First-principles data

Calculations on C₁₄H₁₈O₆ in P1̄ with r²SCAN+rVV10 yield a mean Bader charge (C) of 0.37 e, a mean Bader charge (H) of 0.12 e and a mean Bader charge (O) of -1.22 e.
Calculations on PaAgSiO₅ in C2/c with r²SCAN yield a mean Bader charge (Ag) of 0.70 e, a mean Bader charge (Pa) of 3.08 e, a mean Bader charge (Si) of 3.32 e and a mean Bader charge (O) of -1.42 e.
Calculations on La4AgIn3 in P4/mmm with r²SCAN yield a mean Bader charge (La) of 1.19 e, a mean Bader charge (Ag) of -1.19 e and a mean Bader charge (In) of -1.20 e.
Calculations on SnMg₈ in I4/mmm with r²SCAN yield a mean Bader charge (Mg) of 0.40 e and a mean Bader charge (Sn) of -3.22 e.
With r²SCAN, we obtain for Ga₃Ni₁₂Hf in P4/mmm a mean Bader charge (Hf) of 1.59 e, a mean Bader charge (Ni) of -0.24 e and a mean Bader charge (Ga) of 0.45 e.
Calculations on Tl4AlF7 in C2/m with r²SCAN+rVV10 yield a mean Bader charge (Tl) of 0.83 e, a mean Bader charge (Al) of 2.64 e and a mean Bader charge (F) of -0.85 e.
Calculations on PrBr3 in P63/m with r²SCAN+rVV10 yield a mean Bader charge (Pr) of 2.06 e and a mean Bader charge (Br) of -0.69 e.
Calculations on NbTaFeO₆ in P4₂nm with r²SCAN+U yield a mean Bader charge (Fe) of 1.55 e, a mean Bader charge (Ta) of 3.05 e, a mean Bader charge (Nb) of 2.91 e and a mean Bader charge (O) of -1.25 e.
Calculations on VPdPtAu in P4mm with r²SCAN yield a mean Bader charge (V) of 1.20 e, a mean Bader charge (Pd) of -0.46 e, a mean Bader charge (Pt) of -0.63 e and a mean Bader charge (Au) of -0.11 e.
With r²SCAN, we obtain for Pd₆Ca₂BAs in Pmmn a mean Bader charge (Ca) of 1.44 e, a mean Bader charge (Pd) of -0.45 e, a mean Bader charge (B) of 0.19 e and a mean Bader charge (As) of -0.35 e.
Calculations on UPb₂Tl₃Te₆ in C2/m with r²SCAN+rVV10 yield a mean Bader charge (Tl) of 0.47 e, a mean Bader charge (Pb) of 0.77 e, a mean Bader charge (U) of 1.72 e and a mean Bader charge (Te) of -0.78 e.
With r²SCAN+rVV10, we obtain for Y₈CAs₃Se₃ in R3̄m a mean Bader charge (Y) of 1.67 e, a mean Bader charge (C) of -2.38 e, a mean Bader charge (As) of -2.03 e and a mean Bader charge (Se) of -1.62 e.
With r²SCAN, we obtain for Sc3Pd4Ag in R-3m a mean Bader charge (Sc) of 1.63 e, a mean Bader charge (Pd) of -1.15 e and a mean Bader charge (Ag) of -0.27 e.
With r²SCAN+rVV10, we obtain for SnSbSe₃ in R3m a mean Bader charge (Sn) of 1.05 e, a mean Bader charge (Sb) of 0.97 e and a mean Bader charge (Se) of -0.67 e.
With r²SCAN, we obtain for CoP₃ in Im3̄ a mean Bader charge (Co) of 0.19 e and a mean Bader charge (P) of -0.06 e.
With r²SCAN, we obtain for AgRuTi₄ in P4/mmm a mean Bader charge (Ti) of 0.68 e, a mean Bader charge (Ru) of -1.69 e and a mean Bader charge (Ag) of -1.03 e.
Calculations on stannite SnMgCu₂Se₄ with r²SCAN yield a mean Bader charge (Cu) of 0.42 e, a mean Bader charge (Mg) of 1.64 e, a mean Bader charge (Sn) of 1.22 e and a mean Bader charge (Se) of -0.93 e.
Calculations on YFeCo in Imma with r²SCAN yield a mean Bader charge (Y) of 1.43 e, a mean Bader charge (Fe) of -0.54 e and a mean Bader charge (Co) of -0.89 e.
Calculations on AgPt₈Ca₃ in R3m with r²SCAN yield a mean Bader charge (Ca) of 1.44 e, a mean Bader charge (Pt) of -0.56 e and a mean Bader charge (Ag) of 0.21 e.
Calculations on Cu2Br13 in P-1 with r²SCAN+rVV10 yield a mean Bader charge (Cu) of 0.71 e and a mean Bader charge (Br) of -0.11 e.
With r²SCAN, we obtain for Ba₇ScB₆O₁₈ in R3̄ a mean Bader charge (Ba) of 1.63 e, a mean Bader charge (Sc) of 2.15 e, a mean Bader charge (B) of 2.39 e and a mean Bader charge (O) of -1.55 e.
With r²SCAN, we obtain for ZnPd₄Sr₂Ge₃ in P4̄m2 a mean Bader charge (Sr) of 1.42 e, a mean Bader charge (Pd) of -0.72 e, a mean Bader charge (Zn) of 0.24 e and a mean Bader charge (Ge) of -0.06 e.
Calculations on Fe₃CaSi₄O₁₂ in C2 with r²SCAN+U yield a mean Bader charge (Ca) of 1.63 e, a mean Bader charge (Fe) of 1.51 e, a mean Bader charge (Si) of 3.32 e and a mean Bader charge (O) of -1.62 e.
Calculations on Al₅Ba₆N in R3̄c with r²SCAN yield a mean Bader charge (Ba) of 1.11 e, a mean Bader charge (Al) of -0.97 e and a mean Bader charge (N) of -1.85 e.
With r²SCAN, we obtain for ZnCu₆Si in P6̄m2 a mean Bader charge (Cu) of -0.04 e, a mean Bader charge (Zn) of 0.24 e and a mean Bader charge (Si) of 0.02 e.
With r²SCAN, we obtain for Mg₂AcEu in P4/mmm a mean Bader charge (Eu) of 0.87 e, a mean Bader charge (Ac) of 0.59 e and a mean Bader charge (Mg) of -0.73 e.
With r²SCAN, we obtain for PdCa₂ in Pnma a mean Bader charge (Ca) of 1.24 e and a mean Bader charge (Pd) of -2.47 e.
With r²SCAN, we obtain for AgYBaS₃ in Cmcm a mean Bader charge (Ag) of 0.22 e, a mean Bader charge (Ba) of 1.51 e, a mean Bader charge (Y) of 2.03 e and a mean Bader charge (S) of -1.25 e.
Calculations on Ru₃VSi in Cmcm with r²SCAN yield a mean Bader charge (V) of 1.24 e, a mean Bader charge (Ru) of -0.59 e and a mean Bader charge (Si) of 0.53 e.
With r²SCAN, we obtain for NiCoTiHf in F4̄3m a mean Bader charge (Hf) of 1.37 e, a mean Bader charge (Ti) of 1.29 e, a mean Bader charge (Co) of -1.30 e and a mean Bader charge (Ni) of -1.37 e.
Calculations on InTi₃N in Cmcm with r²SCAN yield a mean Bader charge (Ti) of 1.15 e, a mean Bader charge (In) of -1.47 e and a mean Bader charge (N) of -2.00 e.
With r²SCAN, we obtain for PdYSb₂ in P4/nmm a mean Bader charge (Y) of 1.70 e, a mean Bader charge (Pd) of -0.65 e and a mean Bader charge (Sb) of -0.53 e.